{"formula": "LaMnIn5", "sg": "P4/mmm, #123", "xc": "PET-OMat-S (machine-learned potential)", "shear modulus (Hill average) [GPa]": 26.45, "Young's modulus (Hill average) [GPa]": 67.77, "elastic constant C11 [GPa]": 84.18, "elastic constant C12 [GPa]": 20.75, "elastic constant C13 [GPa]": 43.07, "elastic constant C33 [GPa]": 88.97}
{"formula": "Pd2Si", "sg": "P-62m", "case": "+1.5% uniaxial strain along [11-20]", "xc": "DFT-HSE06", "calculated band gap [eV]": 0.00, "measured": "unstrained Pd2Si (P-62m): band gap 0 eV (a metal, no gap)"}